First-principles data

crystal & space group & method & volume [Å³/atom] \\
\hline
ScNbN2 & P63/mmc & r2SCANh & 11 \\
ScAgBaTe3 & Cmcm & r2SCAN & 31 \\
GaInCuAgTe4 & I-4 & HSE06 & 31 \\
NaAu(SeO3)2 & P-1 & HSE06 & 19 \\
YGeSi & Cmcm & r2SCAN & 21 \\
FeCu5O8 & F-43m & r2SCAN+U+rVV10 & 10 \\
Lu2SrS4 & Pnma & r2SCAN & 24 \\
Nb2Te & P4/nmm & vdW-DF3-opt2 & 21 \\